formula	space group	method	product of resistivity and electron mean free path along the least favourable axis [×10⁻¹⁶ Ω m²]
W2Zn9Ga3	P-3m1	r2SCAN	19.7
BaPdGa4	Pmma	r2SCAN	22.7